Computed values

| formula | case | theory | remark | result |
|---|---|---|---|---|
| bare Re(0001) surface | reaction WF6 → WF5* + F* (dissociative adsorption), A = 1.05 nm² per surface cell | r2SCAN+rVV10 | the saddle covers only a later part of the step | zero point energy correction to the activation barrier from the path's start -0.01 eV; ΔZPE of the transition state relative to the separated reactants -0.01 eV |
| non-crystalline SiO₂ with 4.1 surface OH per nm² | reaction O-H* + O-AlBr2* → (O)2AlBr* + HBr (later ligand exchange; following O-H* + AlBr3 → O-AlBr2* + HBr; the grafted Al is bonded to one O and one OH of the surface), A = 1.45 nm² per surface cell | r2SCAN+rVV10 | one patch of a glass that a learned potential made | ZPVE correction to the activation barrier -0.11 eV |
| fluorine-passivated wurtzite ZnO(101̄0) with 11.9 fluorine atoms per nm² | ligand transfer F* + BFCl2 → Cl* + BF2Cl, which hands Cl to a top Zn atom (originally bonded to 4 F and 1 O), surface area of 1.34 nm² per cell | r2SCAN+rVV10 | the surface is metastable, as it has a lower form | ΔE_ZPE for the barrier measured from the adsorbed state -0.02 eV; zero-point correction to the apparent activation barrier, measured from the separated reactants 0.03 eV; ZPE correction to the adsorption energy before reaction 0.04 eV; ΔZPE of reaction (separated reactants → separated products) 0.02 eV |
| H-covered 2×2 AlN(0001) with adsorbed N adatoms | reaction CH3(g) + H* → CH4(g) (abstraction by a radical) at a surface N adatom, A = 1.00 nm² per surface cell | r2SCAN+rVV10 | an electron probably moves on adsorption; the surface has already gained unpaired spins | ZPE(TS) − ZPE(adsorbed state) -0.12 eV; ZPE correction to the adsorption energy of the unreacted adsorbed state 0.10 eV |
| β-Si₃N₄(0001) terminated with 6.0 NH₂ and 6.0 NH groups per nm² | reaction N-SiH2(NHtBu)* + H → N-SiH2* + tBuNH2 (ligand's removal by a hydrogen atom; following N-H* + SiH2(NHtBu)2 → N-SiH2(NHtBu)* + tBuNH2; the grafted Si is bonded to one NH of the surface), in-plane supercell area of 1.50 nm² | r2SCAN+rVV10 | the saddle covers only part of the step | ZPE contribution to Ea (from the adsorbed state) 0.04 eV; zero-point energy of the transition state relative to that of the isolated reactants 0.10 eV |
| zinc blende ZnS(110), unpassivated | etch step *SH + *SH → *S + H2S(g) (H2S forming from SH and a neighbouring SH; once the site has reacted with 2 HF), surface area of 1.22 nm² per cell | r2SCAN+rVV10 | the initial surface may have a lower form; the saddle covers only a later part of the step; the saddle may be that of another motion | vibrational zero-point correction to ΔE‡, relative to the first structure on the path -0.03 eV |
| Si(100)-(2×1), with one H on each dimer atom | reaction Si-H* + Si3H8 → Si-SiH2(SiH3)* + SiH4 (ligand exchange on a hydrogen-ended surface), 1.18 nm² cell | r2SCAN+rVV10 | - | ZPE contribution to Ea (from the adsorbed state) -0.06 eV; zero-point energy of the transition state relative to that of the isolated reactants -0.02 eV; ZPE correction to the pre-reaction adsorption energy 0.03 eV; ΔZPE (separated reactants → separated products) -0.01 eV |
| clean TaC(100) surface | etch step HF(g) → F (on 1 Ta) + H (on 1 C) (HF breaking its H-F bond), surface area of 1.29 nm² per cell | r2SCAN+rVV10 | - | ΔE_ZPE for the barrier measured from the adsorbed state -0.10 eV; zero-point correction to the apparent activation barrier, measured from the separated reactants -0.06 eV; ZPE correction to the adsorption energy before reaction 0.04 eV; ZPE correction to the reaction energy (separated reactants → product) 0.01 eV |